Computed values

DFT-PBE gives IrAl (No. 156) (-3% biaxial strain in (0001), no Poisson relaxation) a mean distance to the nearest neighbour of 2.542 Å, a shortest distance from Ir to its first shell of neighbours of 2.513 Å and a longest distance from Ir to its first shell of neighbours of 2.829 Å.
DFT-PBE predicts that SrPbZrTiO<sub>6</sub> (No. 25) (uniaxial ε_[001] = +3%, ε<sub>⊥</sub> = 0) has a mean distance to the nearest neighbour of 2.062 Å, a shortest distance from Zr to its first shell of neighbours of 1.993 Å and a longest distance from Zr to its first shell of neighbours of 2.423 Å.
DFT-PBE gives KRu<sub>4</sub>O<sub>8</sub> (No. 87) (uniaxial ε_[001] = +1%, ε<sub>⊥</sub> = 0) a mean distance to the nearest neighbour of 2.044 Å, a shortest distance from Ru to its first shell of neighbours of 1.937 Å and a longest distance from Ru to its first shell of neighbours of 2.066 Å.
rVV10 predicts that C (Fmmm) (+3% shear strain between [010] and [001]) has a mean distance to the nearest neighbour of 1.426 Å, a shortest distance from C to its first shell of neighbours of 1.426 Å and a longest distance from C to its first shell of neighbours of 1.426 Å.
DFT-PBE gives tungsten mononitride (No. 187) (in the TaN lattice) a mean distance to the nearest neighbour of 2.236 Å and a mean distance from the W site to its 6 nearest neighbours of 2.236 Å.
rev-vdW-DF2 gives an ultrathin sheet of SnGeO<sub>2</sub> a mean distance to the nearest neighbour of 2.014 Å, a height between the outermost atoms of 8.223 Å, a lattice constant a of 3.196 Å, a lattice constant b of 4.058 Å and a mean distance from the O site to its 3 nearest neighbours of 2.066 Å.
DFT-PBE predicts that In2Ga2AlN5 (C2221) (+1% uniaxial strain along [010], other dimensions held) has a mean distance to the nearest neighbour of 2.013 Å, a shortest distance from N to its first shell of neighbours of 1.927 Å and a longest distance from N to its first shell of neighbours of 2.169 Å.
DFT-r2SCAN gives Sr<sub>2</sub>TiFeO<sub>6</sub> (No. 225) (uniaxial ε_[110] = +3%, ε<sub>⊥</sub> = 0) a mean distance to the nearest neighbour of 2.081 Å, a shortest distance from O to its first shell of neighbours of 1.880 Å and a longest distance from O to its first shell of neighbours of 1.963 Å.
DFT-PBEsol predicts that WTeMoO9 (P3m1) (+1.5% shear strain between [0001] and [1-100]) has a mean distance to the nearest neighbour of 1.863 Å, a shortest distance from W to its first shell of neighbours of 1.864 Å and a longest distance from W to its first shell of neighbours of 1.954 Å.
DFT-PBEsol gives Ga<sub>3</sub>Al<sub>5</sub>N<sub>8</sub> (No. 8) (-1.5% biaxial strain in (001), no Poisson relaxation) a mean distance to the nearest neighbour of 1.882 Å, a shortest distance from Al to its first shell of neighbours of 1.869 Å and a longest distance from Al to its first shell of neighbours of 1.891 Å.
DFT-PBEsol gives chalcopyrite copper aluminum diselenide (No. 122) (+3% biaxial strain in (001), no Poisson relaxation) a mean distance to the nearest neighbour of 2.450 Å, a shortest distance from Cu to its first shell of neighbours of 2.450 Å and a longest distance from Cu to its first shell of neighbours of 2.450 Å.
DFT-PBEsol predicts that an ultrathin sheet of zirconium disulfide (+2.4% in-plane uniaxial strain perpendicular to the shortest lattice vector) has a mean distance to the nearest neighbour of 2.551 Å, a height between the outermost atoms of 2.864 Å, a shortest distance from S to its first shell of neighbours of 2.551 Å, a longest distance from S to its first shell of neighbours of 2.571 Å and a transverse strain in the plane of -0.412 %.
DFT-PBE predicts that WMoGe<sub>2</sub>Si<sub>2</sub> (No. 65) (+1.5% shear deformation between [100] and [010]) has a mean distance to the nearest neighbour of 2.639 Å, a shortest distance from Mo to its first shell of neighbours of 2.649 Å and a longest distance from Mo to its first shell of neighbours of 2.740 Å.
DFT-PBEsol predicts that Fe<sub>6</sub>CoNi (No. 38) (+1% biaxial strain in (001), no Poisson relaxation) has a mean distance to the nearest neighbour of 2.417 Å, a shortest distance from Ni to its first shell of neighbours of 2.424 Å and a longest distance from Ni to its first shell of neighbours of 2.473 Å.
DFT-PBEsol predicts that TiMoN<sub>2</sub> (No. 12) (+1.6% biaxial strain in (100), no Poisson relaxation) has a mean distance to the nearest neighbour of 2.154 Å, a shortest distance from N to its first shell of neighbours of 2.140 Å and a longest distance from N to its first shell of neighbours of 2.192 Å.
DFT-PBEsol gives Mn<sub>2</sub>OSe (No. 166) (in the Fe<sub>2</sub>OSe lattice) a mean distance to the nearest neighbour of 2.234 Å and a mean distance from the Mn site to its 3 nearest neighbours of 2.145 Å.
DFT-PBE gives iron platinum (No. 221) (in the FeCo lattice) a mean distance to the nearest neighbour of 2.461 Å and a mean distance from the Pt site to its 8 nearest neighbours of 2.461 Å.
DFT-PBE gives WTi<sub>4</sub>C<sub>5</sub> (No. 166) (uniaxial ε_[0001] = +3.6%, ε<sub>⊥</sub> = 0) a mean distance to the nearest neighbour of 2.186 Å, a shortest distance from Ti to its first shell of neighbours of 2.177 Å and a longest distance from Ti to its first shell of neighbours of 2.218 Å.
DFT-r2SCAN predicts that HfZr3N4 (Cmmm) (+3.38% shear strain between [100] and [001]) has a mean distance to the nearest neighbour of 2.236 Å, a shortest distance from Zr to its first shell of neighbours of 2.247 Å and a longest distance from Zr to its first shell of neighbours of 2.369 Å.
DFT-PBE gives InGa3Al2P6 (Pm) (+1.5% uniaxial strain along [010], other dimensions held) a mean distance to the nearest neighbour of 2.403 Å, a shortest distance from In to its first shell of neighbours of 2.541 Å and a longest distance from In to its first shell of neighbours of 2.565 Å.
DFT-PBE gives Ni<sub>3</sub>In<sub>2</sub>Sb<sub>2</sub> (No. 12) (+4.5% shear deformation between [100] and [010]) a mean distance to the nearest neighbour of 2.608 Å, a shortest distance from Ni to its first shell of neighbours of 2.598 Å and a longest distance from Ni to its first shell of neighbours of 2.801 Å.
DFT-PBEsol gives Co2P (Fm-3m) (on the lattice of Ir2P) a mean distance to the nearest neighbour of 2.399 Å and a mean distance from the Co site to its 4 nearest neighbours of 2.399 Å.
DFT-PBEsol predicts that HfTi2VO8 (P-4m2) (+3.6% biaxial strain in the (001) plane, other dimensions held) has a mean distance to the nearest neighbour of 1.969 Å, a shortest distance from V to its first shell of neighbours of 1.907 Å and a longest distance from V to its first shell of neighbours of 2.002 Å.
DFT-PBE gives epsilon-tricobalt nitride a mean distance to the nearest neighbour of 1.879 Å, a lattice constant a of 4.553 Å, a lattice constant c of 4.334 Å and a mean distance from the Co site to its 2 nearest neighbours of 1.879 Å.